Compound  Symmetry  Case  Functional  Remark  Result
LaScTa2O8  C222  -  DFT-PBEsol  doubtful  average electron effective mass 0.47 m_e
HfZrTi₂Se₈  Pmm2  point defect Nb_{Ti} (site 1 of 2), 1 out of 4  r2SCANh  -  calculated energy separation between the highest filled and lowest empty states 0.000 eV